Computed values

- CuAl2 (I4/mcm, No. 140), substitutional Pd impurity at the Al site (Pd_{Al}), rich limits set by the pure elements or spontaneous vacancies, ignoring other compounds: r²SCAN (remark: not checked against measurements) solution energy (Cu-rich, Pd from bulk Pd) -0.86 eV, solution energy (Al-rich, Pd from bulk Pd) -0.62 eV
- Ta2N (P-31m, No. 162), substitutional Ag impurity at the Ta site (Ag_{Ta}): r²SCAN (remark: not checked against measurements) solution energy (against bulk Ag and bulk Ta) 3.38 eV
- an extra Al atom in amorphous Ti42C17N41, relaxed from the largest voids, mean over sites: PBEsol on r2SCAN geometries (remark: not checked against measurements; a learned potential made the glass) solution energy (against bulk Al) -1.20 eV
- Ni (Fm-3m), interstitial C, ferromagnetic, most stable site, C next to 6 Ni, C taken from CH4 with release of H2: r2SCAN on rescaled RPBE geometries (remark: the same calculation in RPBE missed its lab check on heats of solution; this functional tends to overestimate metals' moments) solution energy (without zero-point energy) 2.44 eV, solution energy (with zero-point energy from RPBE) 1.88 eV
- MoC (P-6m2, No. 187), Co interstitial (Co_{i}): r²SCAN (remark: not checked against measurements) solution energy (against bulk Co) 5.32 eV
- additional molybdenum atom in the amorphous Zn2SiO4 matrix, charge +3, Fermi level at mid-gap, mean over cells' lowest sites: r²SCAN (remark: not checked against measurements; a learned potential made the glass) solution energy (against bulk Mo) -0.10 eV, solution energy (against a free Mo atom) -5.71 eV
- ZrN (Fm-3m, No. 225), substitutional Na impurity at the Zr site (Na_{Zr}), rich limits set by the pure elements or spontaneous vacancies, ignoring other compounds: PBEsol on r2SCAN geometries (remark: not checked against measurements) solution energy (Zr-rich, Na from bulk Na) 2.12 eV, solution energy (N-rich, Na from bulk Na) -0.85 eV
- extra Na atom in organosilicate glass (SiCOH) with one methyl group to each Si, charge 0, mean over cells' lowest sites: r²SCAN (remark: not checked against measurements; the glass is a bond-switching model) solution energy (against bulk Na) 0.94 eV, solution energy (against a free Na atom) -0.13 eV